First-principles data

Q: What does r²SCAN+rVV10 give for Ti2NbS6 (No. 12)?
A: The ⟨V_Bader⟩(Ti) is 8.7 Å³, the ⟨V_Bader⟩(Nb) is 11.9 Å³ and the ⟨V_Bader⟩(S) is 24.9 Å³.

Task: estimate the r2SCAN result for MnCo3Ga2 (No. 164).
Answer: ⟨V_Bader⟩(Mn) 10.3 Å³, ⟨V_Bader⟩(Co) 12.0 Å³ and ⟨V_Bader⟩(Ga) 11.6 Å³

Q: What does r2SCAN give for Hf4BC2 (No. 63)?
A: The ⟨V_Bader⟩(Hf) is 13.5 Å³, the ⟨V_Bader⟩(B) is 17.8 Å³ and the ⟨V_Bader⟩(C) is 14.1 Å³.

Task: estimate the r2SCAN result for Ca3ScSn12 (No. 123).
Answer: ⟨V_Bader⟩(Ca) 14.4 Å³, ⟨V_Bader⟩(Sc) 13.6 Å³ and ⟨V_Bader⟩(Sn) 29.9 Å³

Task: estimate the r2SCAN result for Nb3P (P42/n).
Answer: ⟨V_Bader⟩(Nb) 15.9 Å³ and ⟨V_Bader⟩(P) 18.0 Å³

Task: estimate the r²SCAN+rVV10 result for Sr2CeI6 (No. 12).
Answer: ⟨V_Bader⟩(Sr) 20.3 Å³, ⟨V_Bader⟩(Ce) 25.9 Å³ and ⟨V_Bader⟩(I) 54.4 Å³

Task: estimate the r²SCAN+rVV10 result for C10H22Cl2CuN2O8S2 (No. 2).
Answer: ⟨V_Bader⟩(Cl) 5.5 Å³

Task: estimate the r2SCAN result for TiNi5Sb (No. 123).
Answer: ⟨V_Bader⟩(Ti) 8.8 Å³, ⟨V_Bader⟩(Ni) 12.6 Å³ and ⟨V_Bader⟩(Sb) 20.7 Å³

Task: estimate the r2SCAN result for K2BiMoO4(PO4) (No. 73).
Answer: ⟨V_Bader⟩(K) 20.9 Å³, ⟨V_Bader⟩(Bi) 16.1 Å³, ⟨V_Bader⟩(Mo) 11.6 Å³, ⟨V_Bader⟩(P) 2.8 Å³ and ⟨V_Bader⟩(O) 17.6 Å³

Q: What does r2SCAN give for U2ScB6C3 (P6/mmm)?
A: The ⟨V_Bader⟩(U) is 17.4 Å³, the ⟨V_Bader⟩(Sc) is 9.4 Å³, the ⟨V_Bader⟩(B) is 7.5 Å³ and the ⟨V_Bader⟩(C) is 12.3 Å³.

Q: What does r2SCAN give for Sc2Mo4Cu3C3 (No. 15)?
A: The ⟨V_Bader⟩(Sc) is 10.8 Å³, the ⟨V_Bader⟩(Mo) is 14.3 Å³, the ⟨V_Bader⟩(Cu) is 16.7 Å³ and the ⟨V_Bader⟩(C) is 10.6 Å³.

Q: What does r2SCAN give for Ba2AuGa3Al4 (No. 115)?
A: The ⟨V_Bader⟩(Ba) is 26.0 Å³, the ⟨V_Bader⟩(Au) is 31.4 Å³, the ⟨V_Bader⟩(Ga) is 27.7 Å³ and the ⟨V_Bader⟩(Al) is 15.1 Å³.

Q: What does r2SCAN give for Rb2Sb2OF10 (P21/c)?
A: The ⟨V_Bader⟩(Rb) is 26.2 Å³, the ⟨V_Bader⟩(Sb) is 8.3 Å³, the ⟨V_Bader⟩(O) is 16.4 Å³ and the ⟨V_Bader⟩(F) is 16.2 Å³.

Task: estimate the r2SCAN result for PdCu2Au (No. 225).
Answer: ⟨V_Bader⟩(Pd) 15.7 Å³, ⟨V_Bader⟩(Cu) 10.8 Å³ and ⟨V_Bader⟩(Au) 18.0 Å³

Q: What does r²SCAN+U give for BaNp(PO4)2 (No. 15)?
A: The ⟨V_Bader⟩(Ba) is 24.0 Å³, the ⟨V_Bader⟩(Np) is 15.5 Å³, the ⟨V_Bader⟩(P) is 2.7 Å³ and the ⟨V_Bader⟩(O) is 14.1 Å³.

Q: What does r²SCAN+rVV10 give for CsGeI2Br (No. 8)?
A: The ⟨V_Bader⟩(Cs) is 41.9 Å³, the ⟨V_Bader⟩(Ge) is 18.8 Å³, the ⟨V_Bader⟩(I) is 48.7 Å³ and the ⟨V_Bader⟩(Br) is 40.0 Å³.

Task: estimate the r2SCAN result for BaAuZn (No. 71).
Answer: ⟨V_Bader⟩(Ba) 28.0 Å³, ⟨V_Bader⟩(Au) 32.8 Å³ and ⟨V_Bader⟩(Zn) 23.2 Å³

Task: estimate the r2SCAN result for La2Pd4AgZn3 (No. 115).
Answer: ⟨V_Bader⟩(La) 22.2 Å³, ⟨V_Bader⟩(Pd) 21.5 Å³, ⟨V_Bader⟩(Ag) 20.1 Å³ and ⟨V_Bader⟩(Zn) 15.1 Å³

Q: What does r2SCAN give for LaPd4CuSn2 (No. 166)?
A: The ⟨V_Bader⟩(La) is 22.8 Å³, the ⟨V_Bader⟩(Pd) is 20.1 Å³, the ⟨V_Bader⟩(Cu) is 11.7 Å³ and the ⟨V_Bader⟩(Sn) is 19.0 Å³.

Task: estimate the r2SCAN result for Sc3Zr5 (No. 65).
Answer: ⟨V_Bader⟩(Sc) 14.7 Å³ and ⟨V_Bader⟩(Zr) 29.0 Å³

Task: estimate the r2SCAN result for TiCoNiIn (No. 216).
Answer: ⟨V_Bader⟩(Ti) 10.2 Å³, ⟨V_Bader⟩(Co) 14.6 Å³, ⟨V_Bader⟩(Ni) 15.0 Å³ and ⟨V_Bader⟩(In) 16.7 Å³

Task: estimate the r²SCAN+rVV10 result for CoRh2Te6 (No. 12).
Answer: ⟨V_Bader⟩(Co) 12.2 Å³, ⟨V_Bader⟩(Rh) 17.7 Å³ and ⟨V_Bader⟩(Te) 27.4 Å³

Task: estimate the r²SCAN+U result for FeP2O7 (No. 9).
Answer: ⟨V_Bader⟩(Fe) 8.5 Å³, ⟨V_Bader⟩(P) 2.8 Å³ and ⟨V_Bader⟩(O) 16.1 Å³

Q: What does r2SCAN give for SrBiO2(NO3) (No. 8)?
A: The ⟨V_Bader⟩(Sr) is 17.1 Å³, the ⟨V_Bader⟩(Bi) is 23.3 Å³, the ⟨V_Bader⟩(N) is 6.0 Å³ and the ⟨V_Bader⟩(O) is 14.7 Å³.

Q: What does r²SCAN+rVV10 give for AcAgMgTe3 (No. 11)?
A: The ⟨V_Bader⟩(Ag) is 20.3 Å³, the ⟨V_Bader⟩(Mg) is 6.9 Å³, the ⟨V_Bader⟩(Ac) is 26.7 Å³ and the ⟨V_Bader⟩(Te) is 42.1 Å³.

Q: What does r2SCAN give for Sc2Mg3Al3 (No. 6)?
A: The ⟨V_Bader⟩(Sc) is 13.8 Å³, the ⟨V_Bader⟩(Mg) is 7.9 Å³ and the ⟨V_Bader⟩(Al) is 34.9 Å³.

Q: What does r²SCAN+rVV10 give for RbAg2AsS4 (I-42m)?
A: The ⟨V_Bader⟩(Rb) is 24.5 Å³, the ⟨V_Bader⟩(Ag) is 22.6 Å³, the ⟨V_Bader⟩(As) is 14.2 Å³ and the ⟨V_Bader⟩(S) is 26.6 Å³.

Q: What does r²SCAN+rVV10 give for Na6ZnBr8 (No. 225)?
A: The ⟨V_Bader⟩(Na) is 9.4 Å³, the ⟨V_Bader⟩(Zn) is 11.9 Å³ and the ⟨V_Bader⟩(Br) is 40.4 Å³.

Task: estimate the r2SCAN result for SrPdInGa (No. 160).
Answer: ⟨V_Bader⟩(Sr) 21.3 Å³, ⟨V_Bader⟩(Pd) 26.0 Å³, ⟨V_Bader⟩(In) 30.5 Å³ and ⟨V_Bader⟩(Ga) 21.7 Å³

Task: estimate the r2SCAN result for Na2YPaS4 (No. 10).
Answer: ⟨V_Bader⟩(Na) 9.3 Å³, ⟨V_Bader⟩(Y) 14.7 Å³, ⟨V_Bader⟩(Pa) 21.4 Å³ and ⟨V_Bader⟩(S) 32.2 Å³

Q: What does r²SCAN+rVV10 give for HgCdSnSe4 (No. 82)?
A: The ⟨V_Bader⟩(Hg) is 26.5 Å³, the ⟨V_Bader⟩(Cd) is 21.8 Å³, the ⟨V_Bader⟩(Sn) is 21.3 Å³ and the ⟨V_Bader⟩(Se) is 31.9 Å³.

Q: What does r²SCAN+rVV10 give for C11H11NO3S2 (No. 2)?
A: The ⟨V_Bader⟩(C) is 10.2 Å³, the ⟨V_Bader⟩(H) is 5.9 Å³, the ⟨V_Bader⟩(O) is 16.5 Å³, the ⟨V_Bader⟩(N) is 7.3 Å³ and the ⟨V_Bader⟩(S) is 23.6 Å³.